Simulation summary

DFT-r2SCAN run on one additional He atom incorporated in an amorphous Ta₄N₅ matrix, in one cell, at the highest saddle of the easiest endless path, with nearby atoms N 1.95, N 1.96, Ta 2.15, N 2.19, N 2.23, Ta 2.28, Ta 2.63, Ta 2.71 Å away, without zero-point energy (remark: not checked against measurements; a cell of the glass isn't fully settled; the settled glass's own saddles weren't calculated, which makes the barrier unsure; for H in metallic glasses such barriers are mostly above the measured ones; a learned potential made the glass) finished: permeation activation energy per atom relative to He gas = 3.23 eV, Ea for diffusion = 2.35 eV
RPBE on rescaled r2SCAN geometries run on one additional C atom incorporated in an amorphous Ti₃₅Al₁₅N₅₀ matrix, averaged over structural models, ZPE neglected (remark: not checked against measurements; the glass itself settled at a saddle, which makes this unsure; an unconverged hop may be higher; for H in metallic glasses such barriers are mostly above the measured ones; a learned potential made the glass) finished: activation energy for permeation per atom, referenced to carbon in diamond = 2.71 eV
RPBE on rescaled r2SCAN geometries run on one additional B atom incorporated in an amorphous Ta₃₆Si₁₄N₅₀ matrix, in one cell, at the highest saddle of the easiest endless path, with nearby atoms N 1.42, Si 1.94, Si 2.14, Ta 2.51, Ta 2.96 Å away, without zero-point energy (remark: not checked against measurements; for H in metallic glasses such barriers are mostly above the measured ones; a learned potential made the glass) finished: activation energy of permeation per atom, relative to α-rhombohedral B = 1.92 eV, Ea for diffusion = 2.44 eV
RPBE on rescaled r2SCAN geometries run on one additional F atom incorporated in an amorphous Ru₇₂B₂₈ matrix, in one cell, at the highest saddle of the easiest endless path, with nearby atoms Ru 2.05, B 2.18, Ru 2.23, Ru 2.26, Ru 2.27, Ru 2.48 Å away, without zero-point energy (remark: not checked against measurements; for H in metallic glasses such barriers are mostly above the measured ones; a learned potential made the glass) finished: permeation activation energy (per atom, referenced to gas-phase F₂) = 1.73 eV
PBEsol on rescaled r2SCAN geometries run on an extra C atom in amorphous Ru70Ta30, in one cell, at the highest saddle of the easiest endless path, with nearby atoms Ru 1.98, Ru 1.98, Ru 2.04, Ru 2.09, Ta 2.21, Ta 2.55 Å away, without zero-point energy (remark: not checked against measurements; for H in metallic glasses such barriers are mostly above the measured ones; a learned potential made the glass) finished: activation energy for permeation per atom, referenced to carbon in diamond = 0.84 eV, Ea for diffusion = 1.30 eV
DFT-r2SCAN run on an extra H atom in amorphous Ta75Si25, in one cell, at the highest saddle of the easiest endless path, with nearby atoms Ta 1.85, Ta 1.89, Ta 1.91 Å away, without zero-point energy (remark: this method missed its lab check on diffusion barriers; for H in metallic glasses such barriers are mostly above the measured ones; a learned potential made the glass) finished: permeation activation energy (per atom, referenced to gas-phase H₂) = 0.08 eV, Ea for diffusion = 0.54 eV
RPBE on rescaled r2SCAN geometries run on one additional S atom incorporated in an amorphous Ti₄₂Si₈N₅₀ matrix, in one cell, at the highest saddle of the easiest endless path, with nearby atoms Ti 2.36, Ti 2.54, N 2.55, Ti 2.56, N 2.64, Ti 2.67, Ti 2.74, Ti 2.98 Å away, without zero-point energy (remark: not checked against measurements; for H in metallic glasses such barriers are mostly above the measured ones; a learned potential made the glass) finished: energy barrier to permeation per permeating atom measured from gas-phase S₂ (S = 1) = 2.67 eV
RPBE on rescaled r2SCAN geometries run on one additional B atom incorporated in an amorphous TiN matrix, one simulation cell, top saddle of the lowest-energy percolating diffusion path, with N at 1.37 Å and Ti at 2.05, 2.07, 2.14 Å, ZPE neglected (remark: not checked against measurements; for H in metallic glasses such barriers are mostly above the measured ones; a learned potential made the glass) finished: activation energy of permeation per atom, relative to α-rhombohedral B = 2.46 eV, Ea for diffusion = 2.67 eV